DFT results

Within ωB97M-V//ωB97X-D3(BJ), F loss from MgF(OH)⁺ to give Mg(OH)⁺ in the gas phase (remark: not checked against measurements) is found to have a dissociation energy at 0 K of 2.58 eV.

the reaction HCl* + O* → OH* + Cl* on Si-terminated C49-TiSi2(021) (axes a < c < b) was studied in r²SCAN+rVV10//rev-vdW-DF2 (remark: the same calculation in rev-vdW-DF2 missed its lab check; the top lies below the separated reactants or products), where its activation barrier from the separately adsorbed reactants equals -0.10 eV.

The reaction MoO2Cl2 → MoO2Cl* + Cl* at a full inhibitor layer of pivalic acid (bound by tBuCOOH → C5H9O2* + ½ H2; 3.9 per nm²) on TiN(100) (clean surface) (surface cell area 1.78 nm², p = 10 Pa) was studied in transition-state theory on r²SCAN+rVV10 (remark: not checked against measurements; its electronic state is in doubt; the adsorbed precursor is ionized, so this holds only at about one per cell; the reference layer relaxed to a lower form; with estimated vibrations), where its Arrhenius activation energy of the reaction from the adsorbed state (400 °C) equals 1.77 eV, its log10 of the prefactor of the reaction from the adsorbed state in s⁻¹ (400 °C) equals 10.5, its log10 of the rate constant of the reaction from the adsorbed state in s⁻¹ (400 °C) equals -2.7 and its log10 of the forward rate per site in s⁻¹, ignoring the reverse reaction (400 °C) equals -11.1.

the pre-reaction complex of the gas-phase ligand exchange IrF₆ + TiCl₄ → IrClF₅ + TiCl₃F (on the quartet potential energy surface) was studied in ωB97M-V//ωB97X-D3(BJ) (remark: not checked against measurements; strong spin-orbit coupling is left out), where its enthalpy at 298 K relative to the separated reactants equals -44.2 kJ/mol.

Within r²SCAN, vacancy-compensated Al-doped Hf₀.₅Zr₀.₅O₂ in the antipolar Pbca structure, 6.25% Al on cation sites, 1.56% V_O on O sites (epitaxially strained to the (001) plane of the polar phase at -1% biaxial strain, in its own lowest-energy orientation, single Hf₁₅Zr₁₅Al₂O₆₃ SQS) (remark: not checked against measurements) is found to have an energy relative to the polar Pca21 film of -3.1 meV per formula unit.

the reaction WOCl4(g) + 5/3 Si3H8(g) → WSi2(s) + 2 SiCl2(g) + SiO(g) + 20/3 H2(g) was studied in ωB97M-V with measured sublimation enthalpies and rev-vdW-DF2's formation energy of the solid (remark: this method missed its lab check), where its reaction enthalpy at 298 K equals -0.70 eV.

The reaction Si-H* + HfBr4 → Si-HfBr3* + HBr (ligand exchange on a hydrogen-ended surface) on H-saturated Si(100)-(2×1) dimer surface, one H per dimer atom (1.18 nm² simulation cell) was studied in rev-vdW-DF2//r²SCAN+rVV10 (remark: not checked against measurements), where its adsorption energy before reaction (negative if bound) equals -0.43 eV, its reaction energy (from the separated reactants to the separated products) equals 1.32 eV, its reaction energy (from the separated reactants to the adsorbed products, before desorption) equals 1.00 eV and its desorption energy of the gaseous product equals 0.32 eV.

An ordered monolayer of the alcohol C10H5F17O (R-OH → RO* + H*, R = 1H,1H,2H,2H-perfluorodecyl, H* on a surface anion) on bare α-Al2O3(0001) (2.04 molecules per nm², 2 per cell) was studied in rev-vdW-DF2 (remark: not checked against measurements; a surface atom has sunk, which raises the work function, and another form may be as low), where its reaction energy per molecule (from the uncoated surface and the gas, negative if favourable) equals -2.89 eV and its reaction energy per area (from the uncoated surface and the gas, negative if favourable) equals -5.9 eV/nm².

The reaction MoOCl4 → MoOCl3* + Cl* at a full inhibitor layer of acetylacetone (enol) (bound by Hacac → C5H7O2* + ½ H2; 2.7 per nm²), less one molecule per cell, on bare W(110) slab (surface cell area 1.48 nm², p = 10 Pa) was studied in transition-state theory on r²SCAN+rVV10 (remark: not checked against measurements; other bonds change too; the product can fall back, so it assumes a further step that takes 1 s; with estimated vibrations), where its log10 of the net rate per site in s⁻¹, ignoring competing reactions (250 °C) equals 1.6, its log10 of the net rate per site in s⁻¹, ignoring competing reactions (400 °C) equals 1.2 and its log10 of the net rate per site in s⁻¹, ignoring competing reactions (550 °C) equals 1.0.

Within transition-state theory on rev-vdW-DF2//r²SCAN+rVV10 (no better than guessing on published processes), the initial uptake of MoCl5 after the inhibitor acetylacetone (enol) (100 Pa; a layer with a one-molecule gap in each cell wherever it stays) on pair of bare Ru(0001) and, as its reference, amorphous SiO₂ with 4.1 OH/nm² (precursor supplied at 10 Pa) (remark: this method missed its lab check on sticking probabilities; first steps on ideal surfaces, not a film's selectivity; one patch of a glass that a learned potential made; the slab has a lower form; this approach missed its lab check on selectivity; uptake on Ru(0001) may be too high; uptake on SiO2 may be too low) is found to have a log10 of the uptake rate on Ru(0001) over that on SiO2 (250 °C) of 2.0, a log10 of the uptake rate on Ru(0001) over that on SiO2 (400 °C) of 2.5 and a log10 of the uptake rate on Ru(0001) over that on SiO2 (550 °C) of 2.8.

Within CCSD(T)//PBE0-D3(BJ), the gas-phase reaction CrBr4 → CrBr3 + Br (remark: the program warned about an electronic state) is found to have a bond dissociation enthalpy at 298 K of 223.9 kJ/mol.

L12-ordered CuAu₃ was studied in LAK (remark: not checked against measurements), where its product ρλ of resistivity and mean free path (constant mean free path) equals 9.73 ×10⁻¹⁶ Ω m².